DFT results

DD-PBE0 on HSE06 geometries run on monoclinic hafnium(IV) oxide (space group P21/c, No. 14), hafnium-site lutetium, charge +1, spin 1, about C1 symmetry, nucleus: Lu with 7 O at 2.15 to 2.35 Å, part of the defect, 2.35 Å from the atom with the most spin (remark: a lower, rearranged state exists) finished: Voronoi atomic spin population ρ = -0.001 electrons
LAK with a full core hole on r2SCAN geometries run on a-In–Ga–Zn–O with cation ratio In:Ga:Zn = 3:2:1, O atom (of those within 4 Å) whose 1s level changes most at an O vacancy (charge +2) (remark: such values missed their lab check; a learned potential made the glass; some sites aren't minima in HSE06; some sites include a lasting rearrangement of the glass) finished: average defect-induced shift in the absorption onset of the O K edge, same atom with and without the defect, for the 3 absorbing sites bonded to 3 In = -0.89 eV, ΔE_onset at the O K absorption edge (same atom, with defect minus without), mean over the 4 sites with 3 In + 1 Ga coordination = 0.00 eV, average defect-induced shift in the absorption onset of the O K edge, same atom with and without the defect, for the 3 absorbing sites bonded to 4 In = -0.58 eV, ΔE_onset at the O K absorption edge (same atom, with defect minus without), mean over the 3 sites with 1 In + 2 Ga coordination = -0.14 eV, shift of the O K-edge absorption onset relative to the same atom without the defect, mean over the 5 sites bonded to 1 In, 1 Ga and 1 Zn = 0.05 eV, shift of the O K-edge absorption onset relative to the same atom without the defect, mean over the 3 sites bonded to 1 In, 1 Ga and 2 Zn = -0.36 eV
harmonic transition-state theory on r2SCAN+rVV10//rev-vdW-DF2 run on reaction CH3CH2I* → C2H5* + I* on Mo(110) with 1.1 toluene per nm² preadsorbed, slab cell with a surface area of 1.75 nm² (remark: the same calculation in rev-vdW-DF2 missed its lab check on clean surfaces' barriers; any barrier to entering the layer is left out; further bonds break past the saddle) finished: log10(reaction probability per collision from the gas) at 300 °C, site blocking by the layer ignored = 0.0
HISS run on Si on C's site near the interface of SiO2 on the polar faces of 4H-SiC (model 3), 3.8 Å into the 4H-SiC from interface 1, the Si face, (0001), of 4H-SiC against SiO2, at a site bonded to 4 Si, Fermi level at the VBM of 4H-SiC, against Si and graphite (remark: one site in one model; not checked against measurements) finished: formation energy (q = +2) = 3.74 eV, formation energy (q = +1) = 3.53 eV, formation energy (q = 0) = 3.98 eV
r2SCAN run on ZrSi2 (zirconium disilicide) (space group Cmcm, No. 63), self-supporting film (orientation (001), thickness 1.83 nm), 10 atomic layers thick, [100] transport at 300 K, states projected onto atom-centered spheres finished: relative contribution of atomic layer 1 from the top (zirconium and silicon) to the ballistic conductance = 11.6 %, relative contribution of atomic layer 2 from the top (zirconium and silicon) to the ballistic conductance = 11.1 %, relative contribution of atomic layer 3 from the top (zirconium and silicon) to the ballistic conductance = 9.2 %, relative contribution of atomic layer 4 from the top (zirconium and silicon) to the ballistic conductance = 9.0 %, relative contribution of atomic layer 5 from the top (zirconium and silicon) to the ballistic conductance = 9.1 %
HSE06 run on zinc-blende ZnS (space group F-43m, No. 216), tantalum interstitial defect (remark: a lower state may be missing; spin-orbit coupling matters here, and is left out; less sure for a partly filled d or f shell; the host's gap may be too narrow; this method missed its lab check) finished: (3+/2+) CTL above the VBM = 0.70 eV, (3+/2+) CTL below the CBM = 2.68 eV, (2+/+) CTL above the VBM = 2.35 eV, (2+/+) CTL below the CBM = 1.03 eV, (+/-) CTL above the VBM = 3.14 eV, (+/-) CTL below the CBM = 0.24 eV
r2SCAN+rVV10 run on slab of Pca2_1 Hf0.5Zr0.5O2(001) in contact on both sides with the Si face of short-circuited CoSi2(001) electrodes, 8 cation planes thick, ordered alloy, fluorite-type CoSi2 strained to fit the film, abrupt single-domain model, polarization counted from cubic fluorite, with 1/2 O removed and 1/2 N added for each outermost cation at its top interface, polarized toward the top interface, planes counted from the interface that the polarization points away from (remark: not checked against measurements; the electrode is strained by up to 5.1%) finished: DOS at the Fermi level in cation layer 7 = 0.0038 per eV per cation, DOS at the Fermi level in cation layer 8 = 0.090 per eV per cation
r2SCAN run on zinc-blende GaP (space group F-43m), Ta on Ga's site, net spin 1 μB at charge +1 and 2 μB at charge 0 (remark: such values missed their lab check) finished: Franck–Condon relaxation energy in charge state +1 after a vertical transition from charge state 0 = 0.10 eV, Huang–Rhys factor S for relaxation in charge state +1 from the geometry of charge state 0 = 3.8, 1D effective phonon energy ħΩ, charge +1, +1/0 CCD = 23 meV, Franck–Condon relaxation energy in charge state 0 after a vertical transition from charge state +1 = 0.10 eV, Huang–Rhys factor S for relaxation in charge state 0 from the geometry of charge state +1 = 3.8, 1D effective phonon energy ħΩ, charge 0, +1/0 CCD = 24 meV